Within r2SCAN with HSE06's shift, amorphous La0.64Si0.2Hf0.16ON0.45 (remark: a learned potential made the glass) is found to have a computed band gap energy by the Tauc method of 3.72 eV and a refractive index at 633 nm of 2.161.

Within r2SCAN with HSE06's shift, amorphous LaO1.23N0.18 (remark: a learned potential made the glass) is found to have a computed band gap energy by the Tauc method of 3.30 eV and a refractive index at 633 nm of 2.208.

amorphous In13Ge31Te33Se23 (at.%) was studied in r2SCAN with HSE06's shift (remark: a learned potential made the glass; this method failed a lab check: Tauc gap, between like materials), where its computed band gap energy by the Tauc method equals 0.738 eV.

amorphous Hf0.5Y0.5O0.97N0.52 was studied in r2SCAN with HSE06's shift (remark: a learned potential made the glass), where its computed band gap energy by the Tauc method equals 3.45 eV and its refractive index at 633 nm equals 2.279.

amorphous Ge47Te5S48 (at.%) was studied in r2SCAN with HSE06's shift (remark: a learned potential made the glass; this method failed a lab check: Tauc gap, between like materials), where its computed band gap energy by the Tauc method equals 0.978 eV.

Within r2SCAN with HSE06's shift, amorphous HfO2-Al2O3-La2O3 (molar ratio 76.5:16.7:6.8) (remark: a learned potential made the glass) is found to have a computed band gap energy by the Tauc method of 5.75 eV and a refractive index at 633 nm of 1.997.

amorphous Al0.54Y0.46O1.25N0.17 was studied in r2SCAN with HSE06's shift (remark: a learned potential made the glass), where its computed band gap energy by the Tauc method equals 4.53 eV and its refractive index at 633 nm equals 1.896.

Within r2SCAN with HSE06's shift, amorphous Al45Si28Sr27 oxide (remark: a learned potential made the glass) is found to have a computed band gap energy by the Tauc method of 5.70 eV and a refractive index at 633 nm of 1.622.

amorphous (Ta2O5)0.667(Al2O3)0.185(TiO2)0.148 was studied in r2SCAN with HSE06's shift (remark: a learned potential made the glass), where its computed band gap energy by the Tauc method equals 4.61 eV and its refractive index at 633 nm equals 2.011.

Within r2SCAN with HSE06's shift, a-Si0.63Mg0.37O0.459N0.781 (remark: a learned potential made the glass) is found to have a computed band gap energy by the Tauc method of 4.61 eV and a refractive index at 633 nm of 1.867.

Within r2SCAN with HSE06's shift, amorphous Hf69Al17Y14 oxide (remark: a learned potential made the glass) is found to have a computed band gap energy by the Tauc method of 5.56 eV and a refractive index at 633 nm of 2.020.

Within r2SCAN with HSE06's shift, amorphous In5Sb38Se57 (at.%) (remark: a learned potential made the glass; this method failed a lab check: Tauc gap, between like materials) is found to have a computed band gap energy by the Tauc method of 1.22 eV.

Within r2SCAN with HSE06's shift, amorphous (SiO2)0.83(Al2O3)0.105(B2O3)0.064 (remark: a learned potential made the glass) is found to have a computed band gap energy by the Tauc method of 7.08 eV and a refractive index at 633 nm of 1.502.

amorphous Hf73Si22Ta5 oxide was studied in r2SCAN with HSE06's shift (remark: a learned potential made the glass), where its computed band gap energy by the Tauc method equals 5.34 eV and its refractive index at 633 nm equals 1.980.

Within r2SCAN with HSE06's shift, amorphous Ge45As16Se39 (at.%) (remark: a learned potential made the glass; this method failed a lab check: Tauc gap, between like materials) is found to have a computed band gap energy by the Tauc method of 0.594 eV.

amorphous Ge24As30Te46 (at.%) was studied in r2SCAN with HSE06's shift (remark: a learned potential made the glass; this method failed a lab check: Tauc gap, between like materials), where its computed band gap energy by the Tauc method equals 0.688 eV.

amorphous Ge25As17Te14Se44 (at.%) was studied in r2SCAN with HSE06's shift (remark: a learned potential made the glass; this method failed a lab check: Tauc gap, between like materials), where its computed band gap energy by the Tauc method equals 1.10 eV.

amorphous Ti45Ta34Si11Zr10 oxide was studied in r2SCAN with HSE06's shift (remark: a learned potential made the glass), where its computed band gap energy by the Tauc method equals 4.32 eV and its refractive index at 633 nm equals 2.146.

amorphous (HfO2)0.63(Al2O3)0.253(Nb2O5)0.116 was studied in r2SCAN with HSE06's shift (remark: a learned potential made the glass), where its computed band gap energy by the Tauc method equals 4.33 eV and its refractive index at 633 nm equals 2.009.

Within r2SCAN with HSE06's shift, amorphous Si90Mg10 oxynitride with 25% N (remark: a learned potential made the glass) is found to have a computed band gap energy by the Tauc method of 5.54 eV and a refractive index at 633 nm of 1.617.

Within r2SCAN with HSE06's shift, amorphous HfO2–Al2O3 (96.4 mol% HfO2, 3.6 mol% Al2O3) (remark: a learned potential made the glass) is found to have a computed band gap energy by the Tauc method of 5.44 eV and a refractive index at 633 nm of 2.082.

amorphous B50Al31Si19 oxide was studied in r2SCAN with HSE06's shift (remark: a learned potential made the glass), where its computed band gap energy by the Tauc method equals 6.93 eV and its refractive index at 633 nm equals 1.518.

Within r2SCAN with HSE06's shift, amorphous Ag5Ge50As12S33 (at.%) (remark: a learned potential made the glass; this method failed a lab check: Tauc gap, between like materials) is found to have a computed band gap energy by the Tauc method of 0.619 eV.

Within r2SCAN with HSE06's shift, amorphous Si0.7B0.3O1.11N0.5 (remark: a learned potential made the glass) is found to have a computed band gap energy by the Tauc method of 5.43 eV and a refractive index at 633 nm of 1.626.

Within r2SCAN with HSE06's shift, amorphous (SiO2)0.718(Al2O3)0.282 (remark: a learned potential made the glass) is found to have a computed band gap energy by the Tauc method of 6.46 eV and a refractive index at 633 nm of 1.535.

amorphous Ge22Te9Se42S27 (at.%) was studied in r2SCAN with HSE06's shift (remark: a learned potential made the glass; this method failed a lab check: Tauc gap, between like materials), where its computed band gap energy by the Tauc method equals 1.68 eV.

Within r2SCAN with HSE06's shift, amorphous (Al2O3)0.328(SiO2)0.473(B2O3)0.16(P2O5)0.038 (remark: a learned potential made the glass) is found to have a computed band gap energy by the Tauc method of 6.75 eV and a refractive index at 633 nm of 1.526.

Within r2SCAN with HSE06's shift, amorphous ZrO0.9N0.73 (remark: a learned potential made the glass) is found to have a computed band gap energy by the Tauc method of 3.01 eV and a refractive index at 633 nm of 2.597.

Within r2SCAN with HSE06's shift, amorphous Ge17Te67S16 (remark: a learned potential made the glass; this method failed a lab check: Tauc gap, between like materials) is found to have a computed band gap energy by the Tauc method of 0.596 eV.

Within r2SCAN with HSE06's shift, amorphous Hf0.54Y0.46O1.35N0.28 (remark: a learned potential made the glass) is found to have a computed band gap energy by the Tauc method of 3.98 eV and a refractive index at 633 nm of 2.162.

Within r2SCAN with HSE06's shift, amorphous Hf0.94Al0.06O1.29N0.45 (remark: a learned potential made the glass) is found to have a computed band gap energy by the Tauc method of 3.88 eV and a refractive index at 633 nm of 2.267.

amorphous (SnO2)0.64(ZrO2)0.3(ZnO)0.06 was studied in r2SCAN with HSE06's shift (remark: a learned potential made the glass), where its computed band gap energy by the Tauc method equals 3.31 eV and its refractive index at 633 nm equals 2.066.